Relaxed structures from a DFT study of Cr at the coincidence interface of Mo(110) with Ta-terminated WC-type TaN(0001)

They can include metastable forms and reference structures, such as a clean host or a free molecule. Learned potentials proposed many of the starting structures, and made any amorphous part.

A periodic cell (CrMo89N42Ta56, net moment 0.5 μB), relaxed in r2SCAN with the first 43 atoms held:
188
Lattice="0 7.7175 0 -13.6428 0 0 -0.8689 -1.413 24.5561" pbc="T T T"
Mo -1.758 2.197 0.004
N -2.921 0.584 20.647
N -0.978 2.755 20.648
N -3.889 3.339 20.65
N -1.952 5.534 20.647
N -7.773 -1.166 20.66
N -10.701 -0.664 20.681
N -13.643 -0.034 20.654
N -5.828 1.098 20.654
N -8.746 1.564 20.668
N -11.68 2.104 20.679
N -6.8 3.826 20.656
N -9.723 4.302 20.677
N -12.662 4.89 20.669
N -4.857 6.083 20.653
Ta -3.247 -0.994 22.13
Ta -6.16 -0.54 22.134
Ta -9.056 -0.163 22.14
Ta -11.999 0.39 22.127
Ta -1.297 1.133 22.113
Ta -4.219 1.757 22.135
Ta -7.124 2.152 22.134
Ta -10.029 2.562 22.143
Ta -12.984 3.204 22.12
Ta -2.275 3.939 22.121
Ta -5.192 4.478 22.135
Ta -8.088 4.849 22.136
Ta -11.01 5.319 22.138
Ta -13.963 6.031 22.116
Mo -5.319 0.777 24.472
Mo -13.533 0.854 24.507
Mo -8.064 0.914 24.455
Mo -10.793 0.975 24.521
Mo -3.522 3.332 24.538
Mo -14.448 3.413 24.513
Mo -6.231 3.389 24.458
Mo -11.696 3.512 24.545
Mo -8.98 3.528 24.464
Mo -4.416 5.9 24.501
Mo -12.614 6.034 24.532
Mo -7.147 6.01 24.453
Mo -1.721 5.962 24.546
Mo -9.89 6.125 24.488
Mo -8.1 1.005 2.149
Mo -5.384 0.976 2.141
Mo -6.29 3.56 2.135
Mo -7.195 6.143 2.139
Mo -13.56 0.978 2.219
Mo -10.833 1.008 2.186
Mo -2.657 0.959 2.182
Mo -3.571 3.535 2.17
Mo -0.826 3.539 2.205
Mo -11.746 3.574 2.204
Mo -9.006 3.581 2.161
Mo -12.655 6.135 2.219
Mo -4.479 6.113 2.154
Mo -1.74 6.105 2.192
Mo -9.918 6.155 2.172
Mo -12.646 2.267 4.414
Mo -9.915 2.275 4.408
Mo -7.2 2.272 4.391
Mo -4.48 2.26 4.39
Mo -1.748 2.261 4.41
Mo -13.563 4.839 4.415
Mo -10.821 4.843 4.413
Mo -8.104 4.848 4.395
Mo -5.389 4.838 4.388
Mo -2.659 4.829 4.402
Mo -11.731 7.413 4.414
Mo -9.009 7.422 4.401
Mo -6.296 7.414 4.387
Mo -3.57 7.401 4.394
Mo -0.836 7.41 4.415
Mo -13.551 0.973 6.635
Mo -5.388 0.967 6.641
Mo -2.66 0.972 6.627
Mo -6.295 3.543 6.647
Mo -3.57 3.54 6.629
Mo -0.824 3.545 6.635
Mo -11.73 3.551 6.643
Mo -12.639 6.121 6.637
Mo -4.479 6.111 6.634
Mo -1.745 6.118 6.63
Mo -10.823 0.983 6.65
Mo -8.106 0.978 6.653
Mo -9.011 3.551 6.656
Mo -9.918 6.128 6.655
Mo -7.202 6.119 6.653
Mo -3.56 -0.343 8.85
Mo -0.824 -0.319 8.82
Mo -1.728 2.24 8.831
Mo -13.557 4.836 8.833
Mo -2.644 4.805 8.84
Mo -11.729 -0.288 8.882
Mo -9.016 -0.294 8.907
Mo -6.294 -0.329 8.89
Mo -4.476 2.23 8.858
Mo -12.635 2.264 8.864
Mo -9.917 2.266 8.902
Mo -7.199 2.251 8.902
Mo -10.82 4.85 8.883
Mo -8.104 4.836 8.907
Mo -5.385 4.807 8.872
Mo -2.662 0.902 11.027
Mo -3.563 3.441 11.035
Mo -12.628 6.168 11.049
Mo -5.36 0.862 11.103
Mo -13.529 0.968 11.077
Mo -8.119 0.992 11.132
Cr -10.813 1.071 11.064
Mo -6.268 3.466 11.125
Mo -0.823 3.522 11.086
Mo -11.722 3.588 11.061
Mo -9.024 3.591 11.129
Mo -4.46 5.999 11.069
Mo -7.187 6.084 11.131
Mo -1.743 6.083 11.06
Mo -9.938 6.231 11.119
Ta -9.071 -0.129 13.445
Ta -11.978 0.396 13.423
Ta -10.039 2.576 13.436
Ta -11.014 5.326 13.45
Ta -6.175 -0.506 13.456
Ta -1.301 1.12 13.47
Ta -4.23 1.775 13.456
Ta -7.139 2.187 13.456
Ta -12.999 3.203 13.477
Ta -2.285 3.931 13.472
Ta -5.204 4.507 13.455
Ta -8.104 4.879 13.455
Ta -13.966 6.017 13.471
Ta -3.258 6.728 13.461
N -10.708 -0.655 14.903
N -13.638 -0.037 14.919
N -2.927 0.589 14.941
N -5.835 1.114 14.937
N -8.753 1.582 14.924
N -11.683 2.107 14.901
N -0.983 2.753 14.941
N -3.897 3.348 14.942
N -6.807 3.843 14.936
N -9.727 4.315 14.916
N -12.662 4.889 14.92
N -1.956 5.537 14.94
N -4.865 6.096 14.939
N -7.781 6.57 14.931
Ta -9.089 -0.061 16.346
Ta -12.011 0.487 16.338
Ta -10.063 2.685 16.343
Ta -8.114 4.915 16.349
Ta -11.037 5.441 16.344
Ta -13.961 6.033 16.349
Ta -6.167 -0.563 16.352
Ta -1.294 1.088 16.351
Ta -4.219 1.662 16.353
Ta -7.14 2.177 16.351
Ta -12.986 3.257 16.35
Ta -2.271 3.859 16.355
Ta -5.194 4.412 16.353
Ta -3.245 6.623 16.353
N -10.711 -0.618 17.792
N -13.633 -0.034 17.79
N -2.917 0.553 17.794
N -5.838 1.088 17.796
N -8.761 1.596 17.794
N -11.684 2.143 17.791
N -0.966 2.738 17.793
N -3.891 3.31 17.795
N -6.812 3.829 17.796
N -9.736 4.344 17.794
N -12.659 4.912 17.793
N -1.942 5.508 17.794
N -4.865 6.061 17.795
N -7.786 6.57 17.795
Ta -3.243 -1.098 19.236
Ta -6.163 -0.571 19.239
Ta -9.086 -0.069 19.241
Ta -12.009 0.485 19.238
Ta -1.292 1.088 19.233
Ta -4.217 1.657 19.237
Ta -7.137 2.168 19.239
Ta -10.06 2.68 19.242
Ta -12.984 3.257 19.238
Ta -2.268 3.857 19.235
Ta -5.19 4.405 19.238
Ta -8.111 4.907 19.24
Ta -11.035 5.437 19.242
Ta -13.96 6.032 19.235

A slab (CrMo89N42Ta56, net moment 2 μB), relaxed in r2SCAN with the first 43 atoms held:
188
Lattice="0 7.7175 0 -13.6428 0 0 0 0 35.09" pbc="T T F"
N -2.921 0.584 13.675
N -5.828 1.098 13.682
N -8.746 1.564 13.696
N -11.68 2.104 13.707
N -0.978 2.755 13.675
N -3.889 3.339 13.678
N -6.8 3.826 13.684
N -9.723 4.302 13.704
N -12.662 4.89 13.697
N -1.952 5.534 13.675
N -4.857 6.083 13.681
N -7.773 6.551 13.688
N -10.701 7.053 13.709
N 0 7.683 13.682
Ta -1.297 1.133 15.141
Ta -12.984 3.204 15.148
Ta -2.275 3.939 15.149
Ta -0.32 6.031 15.143
Ta -11.999 0.39 15.154
Ta -4.219 1.757 15.163
Ta -7.124 2.152 15.162
Ta -10.029 2.562 15.171
Ta -5.192 4.478 15.163
Ta -8.088 4.849 15.164
Ta -11.01 5.319 15.166
Ta -3.247 6.723 15.158
Ta -6.16 7.177 15.162
Ta -9.056 7.554 15.168
Mo -5.319 0.777 17.499
Mo -13.533 0.854 17.535
Mo -8.064 0.914 17.482
Mo -10.793 0.975 17.549
Mo -6.231 3.389 17.485
Mo -0.805 3.413 17.541
Mo -8.98 3.528 17.492
Mo -4.416 5.9 17.528
Mo -7.147 6.01 17.481
Mo -9.89 6.125 17.516
Mo -2.626 0.784 17.587
Mo -3.522 3.332 17.566
Mo -11.696 3.512 17.573
Mo -12.614 6.034 17.56
Mo -1.721 5.962 17.573
Ta -12.003 0.514 6.506
Ta -1.284 1.071 6.501
Ta -4.21 1.624 6.5
Ta -7.134 2.171 6.505
Ta -10.056 2.718 6.508
Ta -12.978 3.272 6.504
Ta -2.259 3.829 6.5
Ta -5.185 4.379 6.502
Ta -8.108 4.925 6.506
Ta -11.029 5.474 6.507
Ta -0.309 6.03 6.503
Ta -3.235 6.586 6.5
Ta -6.16 7.134 6.503
Ta -9.082 7.68 6.507
N -2.911 0.523 7.968
N -5.835 1.071 7.971
N -8.758 1.614 7.976
N -11.68 2.165 7.975
N -0.961 2.725 7.97
N -3.886 3.28 7.968
N -6.809 3.824 7.972
N -9.732 4.368 7.977
N -12.655 4.924 7.974
N -1.936 5.484 7.968
N -4.86 6.035 7.969
N -7.784 6.577 7.974
N -10.706 7.125 7.976
N -13.629 7.683 7.971
Ta -12.007 0.506 9.383
Ta -1.288 1.07 9.376
Ta -4.213 1.625 9.376
Ta -7.136 2.166 9.381
Ta -10.059 2.708 9.386
Ta -12.982 3.266 9.381
Ta -2.263 3.829 9.376
Ta -5.187 4.379 9.378
Ta -8.111 4.918 9.383
Ta -11.033 5.465 9.385
Ta -0.314 6.027 9.379
Ta -3.238 6.587 9.376
Ta -6.162 7.132 9.379
Ta -9.085 7.671 9.385
N -2.913 0.534 10.819
N -5.835 1.074 10.823
N -8.758 1.602 10.832
N -11.682 2.153 10.831
N -0.964 2.729 10.821
N -3.887 3.29 10.819
N -6.809 3.822 10.825
N -9.733 4.354 10.833
N -12.657 4.916 10.827
N -1.939 5.491 10.819
N -4.861 6.042 10.821
N -7.783 6.57 10.829
N -10.707 7.11 10.833
N -13.632 7.681 10.823
Ta -12.009 0.488 12.272
Ta -1.292 1.083 12.262
Ta -4.215 1.648 12.265
Ta -7.134 2.166 12.27
Ta -10.059 2.683 12.277
Ta -12.984 3.258 12.269
Ta -2.267 3.85 12.262
Ta -5.188 4.398 12.267
Ta -8.109 4.907 12.272
Ta -11.034 5.44 12.276
Ta -0.317 6.03 12.265
Ta -3.241 6.611 12.263
Ta -6.16 7.142 12.268
Ta -9.084 7.651 12.275
Mo -4.436 2.128 19.745
Mo -9.88 2.174 19.736
Mo -7.157 2.154 19.708
Mo -10.792 4.749 19.747
Mo -8.065 4.737 19.713
Mo -5.342 4.707 19.731
Mo -8.97 7.317 19.719
Mo -6.25 7.288 19.714
Mo -1.694 2.131 19.784
Mo -12.622 2.168 19.781
Mo -13.528 4.728 19.797
Mo -2.607 4.697 19.77
Mo -11.708 7.32 19.762
Mo -3.521 7.27 19.76
Mo -0.787 7.287 19.797
Mo -13.522 0.865 21.995
Mo -10.789 0.875 21.971
Mo -8.069 0.871 21.953
Mo -5.346 0.857 21.96
Mo -2.621 0.859 21.985
Mo -11.698 3.444 21.983
Mo -8.974 3.447 21.957
Mo -6.255 3.434 21.955
Mo -3.526 3.427 21.982
Mo -0.793 3.439 21.997
Mo -12.609 6.011 21.993
Mo -9.885 6.022 21.968
Mo -7.163 6.012 21.952
Mo -4.439 5.999 21.969
Mo -1.708 6.008 21.993
Mo -12.61 2.15 24.212
Mo -9.888 2.153 24.206
Mo -7.158 2.154 24.195
Mo -4.434 2.157 24.202
Mo -1.701 2.155 24.218
Mo -13.523 4.725 24.217
Mo -10.791 4.723 24.207
Mo -8.066 4.726 24.194
Mo -5.343 4.729 24.197
Mo -2.615 4.729 24.212
Mo -11.704 7.296 24.215
Mo -8.974 7.298 24.197
Mo -6.252 7.301 24.196
Mo -3.519 7.3 24.212
Mo -0.795 7.301 24.214
Mo -10.789 0.867 26.443
Mo -8.069 0.868 26.438
Mo -5.341 0.866 26.44
Mo -2.619 0.867 26.445
Mo -8.974 3.437 26.434
Mo -6.252 3.44 26.438
Mo -3.527 3.444 26.446
Mo -0.801 3.425 26.43
Mo -12.605 6.026 26.429
Mo -9.881 6.008 26.443
Mo -7.159 6.011 26.437
Mo -4.436 6.015 26.436
Mo -13.524 0.867 26.455
Mo -11.717 3.448 26.468
Mo -1.689 6.003 26.469
Mo -12.579 2.114 28.573
Mo -9.886 2.146 28.575
Mo -7.16 2.164 28.564
Mo -4.429 2.152 28.564
Mo -1.684 2.173 28.553
Cr -13.525 4.726 28.602
Mo -10.749 4.71 28.57
Mo -8.071 4.723 28.57
Mo -5.337 4.731 28.57
Mo -2.657 4.742 28.572
Mo -11.721 7.279 28.552
Mo -8.978 7.301 28.563
Mo -6.248 7.29 28.564
Mo -3.52 7.307 28.577
Mo -0.828 7.338 28.575

A slab (CrMo89N42Ta56, net moment 2.1 μB), relaxed in r2SCAN with the first 43 atoms held:
188
Lattice="0 7.7175 0 -13.6428 0 0 0 0 35.09" pbc="T T F"
N -2.921 0.584 13.675
N -5.828 1.098 13.682
N -8.746 1.564 13.696
N -11.68 2.104 13.707
N -0.978 2.755 13.675
N -3.889 3.339 13.678
N -6.8 3.826 13.684
N -9.723 4.302 13.704
N -12.662 4.89 13.697
N -1.952 5.534 13.675
N -4.857 6.083 13.681
N -7.773 6.551 13.688
N -10.701 7.053 13.709
N 0 7.683 13.682
Ta -1.297 1.133 15.141
Ta -12.984 3.204 15.148
Ta -2.275 3.939 15.149
Ta -0.32 6.031 15.143
Ta -11.999 0.39 15.154
Ta -4.219 1.757 15.163
Ta -7.124 2.152 15.162
Ta -10.029 2.562 15.171
Ta -5.192 4.478 15.163
Ta -8.088 4.849 15.164
Ta -11.01 5.319 15.166
Ta -3.247 6.723 15.158
Ta -6.16 7.177 15.162
Ta -9.056 7.554 15.168
Mo -5.319 0.777 17.499
Mo -13.533 0.854 17.535
Mo -8.064 0.914 17.482
Mo -10.793 0.975 17.549
Mo -6.231 3.389 17.485
Mo -0.805 3.413 17.541
Mo -8.98 3.528 17.492
Mo -4.416 5.9 17.528
Mo -7.147 6.01 17.481
Mo -9.89 6.125 17.516
Mo -2.626 0.784 17.587
Mo -3.522 3.332 17.566
Mo -11.696 3.512 17.573
Mo -12.614 6.034 17.56
Mo -1.721 5.962 17.573
Ta -12.003 0.514 6.506
Ta -1.284 1.071 6.501
Ta -4.21 1.624 6.5
Ta -7.134 2.171 6.504
Ta -10.056 2.718 6.508
Ta -12.978 3.272 6.504
Ta -2.259 3.829 6.5
Ta -5.185 4.379 6.501
Ta -8.108 4.925 6.506
Ta -11.029 5.474 6.507
Ta -0.309 6.03 6.503
Ta -3.235 6.586 6.5
Ta -6.16 7.134 6.503
Ta -9.082 7.68 6.507
N -2.911 0.523 7.968
N -5.835 1.071 7.971
N -8.758 1.614 7.976
N -11.68 2.165 7.975
N -0.961 2.725 7.97
N -3.886 3.28 7.968
N -6.809 3.824 7.972
N -9.732 4.368 7.977
N -12.655 4.924 7.974
N -1.936 5.484 7.968
N -4.86 6.035 7.969
N -7.784 6.577 7.974
N -10.706 7.125 7.976
N -13.629 7.683 7.971
Ta -12.007 0.506 9.383
Ta -1.288 1.07 9.376
Ta -4.213 1.625 9.376
Ta -7.136 2.166 9.381
Ta -10.059 2.708 9.385
Ta -12.982 3.266 9.381
Ta -2.263 3.829 9.376
Ta -5.187 4.379 9.378
Ta -8.11 4.918 9.383
Ta -11.033 5.465 9.385
Ta -0.314 6.027 9.378
Ta -3.238 6.587 9.376
Ta -6.162 7.132 9.379
Ta -9.085 7.671 9.385
N -2.913 0.534 10.819
N -5.835 1.074 10.823
N -8.758 1.602 10.832
N -11.682 2.153 10.831
N -0.964 2.729 10.821
N -3.887 3.29 10.819
N -6.809 3.822 10.825
N -9.733 4.354 10.833
N -12.657 4.916 10.827
N -1.939 5.491 10.819
N -4.861 6.042 10.821
N -7.783 6.57 10.829
N -10.707 7.111 10.833
N -13.632 7.681 10.823
Ta -12.009 0.488 12.272
Ta -1.292 1.083 12.262
Ta -4.215 1.648 12.265
Ta -7.134 2.166 12.27
Ta -10.059 2.683 12.277
Ta -12.984 3.258 12.269
Ta -2.267 3.85 12.262
Ta -5.187 4.398 12.267
Ta -8.109 4.907 12.272
Ta -11.034 5.44 12.276
Ta -0.317 6.03 12.265
Ta -3.241 6.611 12.263
Ta -6.16 7.142 12.268
Ta -9.084 7.651 12.275
Mo -4.435 2.128 19.746
Mo -9.878 2.176 19.734
Mo -7.156 2.155 19.709
Mo -10.791 4.75 19.747
Mo -8.063 4.738 19.712
Mo -5.343 4.707 19.73
Mo -8.97 7.318 19.721
Mo -6.25 7.288 19.715
Mo -1.695 2.131 19.784
Mo -12.62 2.167 19.781
Mo -13.529 4.728 19.798
Mo -2.607 4.698 19.769
Mo -11.708 7.32 19.762
Mo -3.523 7.269 19.759
Mo -0.789 7.288 19.797
Mo -13.524 0.868 21.993
Mo -10.79 0.875 21.974
Mo -8.068 0.871 21.954
Mo -5.343 0.857 21.963
Mo -2.619 0.861 21.991
Mo -11.698 3.443 21.982
Mo -8.974 3.447 21.958
Mo -6.251 3.434 21.958
Mo -3.526 3.428 21.981
Mo -0.795 3.438 21.991
Mo -12.61 6.014 21.991
Mo -9.883 6.022 21.965
Mo -7.16 6.012 21.952
Mo -4.436 6.001 21.969
Mo -1.711 6.011 21.993
Mo -4.421 2.15 24.21
Mo -1.712 2.141 24.228
Mo -12.618 2.152 24.21
Mo -9.883 2.155 24.2
Mo -7.154 2.156 24.196
Mo -13.528 4.724 24.211
Mo -10.793 4.727 24.205
Mo -8.063 4.73 24.194
Mo -5.337 4.732 24.197
Mo -2.612 4.727 24.209
Mo -11.705 7.3 24.21
Mo -8.972 7.301 24.196
Mo -6.245 7.304 24.195
Mo -3.513 7.314 24.223
Mo -0.803 7.306 24.22
Mo -13.552 0.867 26.44
Mo -10.794 0.868 26.44
Mo -8.062 0.87 26.433
Mo -5.313 0.869 26.43
Cr -2.616 0.868 26.445
Mo -11.705 3.437 26.444
Mo -8.973 3.443 26.438
Mo -6.241 3.443 26.431
Mo -3.514 3.42 26.433
Mo -0.805 3.427 26.435
Mo -12.62 6.012 26.442
Mo -9.882 6.013 26.44
Mo -7.152 6.018 26.433
Mo -4.42 6.028 26.428
Mo -1.715 6.034 26.437
Mo -4.409 2.149 28.539
Mo -1.719 2.136 28.523
Mo -3.503 7.329 28.521
Mo -0.813 7.313 28.541
Mo -12.623 2.154 28.558
Mo -9.884 2.151 28.561
Mo -7.149 2.156 28.552
Mo -13.537 4.723 28.554
Mo -10.793 4.721 28.563
Mo -8.063 4.728 28.561
Mo -5.327 4.736 28.551
Mo -2.611 4.733 28.553
Mo -11.711 7.296 28.555
Mo -8.971 7.297 28.56
Mo -6.238 7.302 28.554

A slab (CrMo90N42Ta56, net moment 0.9 μB), relaxed in r2SCAN with the first 43 atoms held:
189
Lattice="0 7.7175 0 -13.6428 0 0 0 0 35.09" pbc="T T F"
N -2.921 0.584 13.675
N -5.828 1.098 13.682
N -8.746 1.564 13.696
N -11.68 2.104 13.707
N -0.978 2.755 13.675
N -3.889 3.339 13.678
N -6.8 3.826 13.684
N -9.723 4.302 13.704
N -12.662 4.89 13.697
N -1.952 5.534 13.675
N -4.857 6.083 13.681
N -7.773 6.551 13.688
N -10.701 7.053 13.709
N 0 7.683 13.682
Ta -1.297 1.133 15.141
Ta -12.984 3.204 15.148
Ta -2.275 3.939 15.149
Ta -0.32 6.031 15.143
Ta -11.999 0.39 15.154
Ta -4.219 1.757 15.163
Ta -7.124 2.152 15.162
Ta -10.029 2.562 15.171
Ta -5.192 4.478 15.163
Ta -8.088 4.849 15.164
Ta -11.01 5.319 15.166
Ta -3.247 6.723 15.158
Ta -6.16 7.177 15.162
Ta -9.056 7.554 15.168
Mo -5.319 0.777 17.499
Mo -13.533 0.854 17.535
Mo -8.064 0.914 17.482
Mo -10.793 0.975 17.549
Mo -6.231 3.389 17.485
Mo -0.805 3.413 17.541
Mo -8.98 3.528 17.492
Mo -4.416 5.9 17.528
Mo -7.147 6.01 17.481
Mo -9.89 6.125 17.516
Mo -2.626 0.784 17.587
Mo -3.522 3.332 17.566
Mo -11.696 3.512 17.573
Mo -12.614 6.034 17.56
Mo -1.721 5.962 17.573
Cr -1.628 7.08 4.374
Ta -12 0.515 6.491
Ta -1.283 1.093 6.506
Ta -4.211 1.626 6.488
Ta -7.129 2.173 6.503
Ta -10.056 2.717 6.506
Ta -12.981 3.268 6.506
Ta -2.26 3.824 6.484
Ta -5.187 4.375 6.503
Ta -8.11 4.927 6.502
Ta -11.029 5.47 6.507
Ta -0.285 6.008 6.512
Ta -3.273 6.573 6.509
Ta -6.162 7.135 6.503
Ta -9.08 7.684 6.504
N -2.918 0.527 7.964
N -5.838 1.073 7.965
N -8.758 1.615 7.972
N -11.678 2.163 7.969
N -0.96 2.734 7.969
N -3.889 3.277 7.959
N -6.81 3.824 7.97
N -9.731 4.37 7.973
N -12.642 4.914 7.977
N -1.939 5.475 7.962
N -4.876 6.03 7.973
N -7.784 6.579 7.971
N -10.703 7.126 7.969
N -13.621 7.684 7.966
Ta -12.006 0.505 9.381
Ta -1.288 1.069 9.378
Ta -4.213 1.625 9.375
Ta -7.137 2.166 9.382
Ta -10.058 2.708 9.386
Ta -12.98 3.265 9.384
Ta -2.264 3.829 9.374
Ta -5.188 4.378 9.38
Ta -8.11 4.918 9.383
Ta -11.031 5.465 9.386
Ta -0.313 6.027 9.38
Ta -3.238 6.587 9.378
Ta -6.163 7.133 9.381
Ta -9.085 7.672 9.384
N -2.914 0.534 10.818
N -5.835 1.075 10.823
N -8.758 1.602 10.832
N -11.682 2.153 10.83
N -0.965 2.729 10.82
N -3.887 3.289 10.818
N -6.809 3.822 10.825
N -9.732 4.355 10.833
N -12.657 4.916 10.828
N -1.939 5.491 10.817
N -4.861 6.042 10.822
N -7.783 6.57 10.828
N -10.707 7.111 10.832
N -13.632 7.681 10.822
Ta -12.009 0.488 12.272
Ta -1.292 1.083 12.261
Ta -4.215 1.648 12.265
Ta -7.134 2.166 12.27
Ta -10.059 2.683 12.277
Ta -12.984 3.258 12.27
Ta -2.267 3.85 12.262
Ta -5.187 4.397 12.267
Ta -8.109 4.907 12.272
Ta -11.034 5.441 12.277
Ta -0.317 6.03 12.265
Ta -3.241 6.611 12.263
Ta -6.16 7.142 12.268
Ta -9.084 7.651 12.275
Mo -4.436 2.127 19.746
Mo -9.879 2.174 19.734
Mo -7.157 2.153 19.708
Mo -10.792 4.748 19.747
Mo -8.064 4.737 19.711
Mo -5.344 4.706 19.73
Mo -8.971 7.316 19.721
Mo -6.251 7.287 19.715
Mo -1.696 2.13 19.784
Mo -12.621 2.166 19.781
Mo -13.529 4.727 19.797
Mo -2.608 4.697 19.769
Mo -11.708 7.319 19.761
Mo -3.524 7.268 19.759
Mo -0.789 7.287 19.798
Mo -13.522 0.864 21.991
Mo -10.791 0.873 21.974
Mo -8.07 0.869 21.955
Mo -5.348 0.856 21.962
Mo -2.621 0.859 21.989
Mo -11.698 3.441 21.983
Mo -8.976 3.445 21.959
Mo -6.256 3.433 21.956
Mo -3.53 3.427 21.98
Mo -0.796 3.436 21.993
Mo -12.608 6.01 21.989
Mo -9.884 6.019 21.966
Mo -7.163 6.01 21.953
Mo -4.439 5.998 21.97
Mo -1.71 6.008 21.993
Mo -12.614 2.151 24.213
Mo -9.884 2.151 24.203
Mo -7.16 2.152 24.198
Mo -4.436 2.153 24.204
Mo -1.703 2.151 24.215
Mo -13.524 4.723 24.214
Mo -10.794 4.724 24.209
Mo -8.067 4.725 24.198
Mo -5.345 4.725 24.2
Mo -2.615 4.723 24.213
Mo -11.704 7.296 24.212
Mo -8.975 7.297 24.199
Mo -6.253 7.298 24.199
Mo -3.526 7.297 24.209
Mo -0.792 7.296 24.215
Mo -10.793 0.864 26.447
Mo -8.068 0.865 26.441
Mo -5.345 0.864 26.443
Mo -2.617 0.865 26.449
Mo -11.703 3.436 26.45
Mo -8.976 3.437 26.442
Mo -6.253 3.436 26.441
Mo -3.528 3.437 26.447
Mo -9.884 6.009 26.445
Mo -7.161 6.009 26.44
Mo -4.436 6.009 26.445
Mo -13.526 0.864 26.453
Mo -0.794 3.437 26.452
Mo -12.614 6.009 26.452
Mo -1.706 6.009 26.451
Mo -12.616 2.148 28.574
Mo -9.885 2.147 28.572
Mo -7.16 2.15 28.57
Mo -4.434 2.156 28.573
Mo -1.704 2.154 28.575
Mo -13.527 4.723 28.575
Mo -10.794 4.719 28.573
Mo -8.068 4.721 28.57
Mo -5.342 4.727 28.571
Mo -2.614 4.728 28.574
Mo -11.705 7.292 28.573
Mo -8.976 7.292 28.571
Mo -6.251 7.298 28.57
Mo -3.524 7.301 28.574
Mo -0.794 7.298 28.575
